Task: estimate the r²SCAN+rVV10 result for La2Se3 (Pnma).
Answer: formation energy -2.4 eV/atom
Measurements on La2Se3 (I-43d) find a formation enthalpy of -933.5 kJ/mol.

Task: estimate the r2SCAN result for BaHf2LaN4 (P4mm).
Answer: formation energy -1.6 eV/atom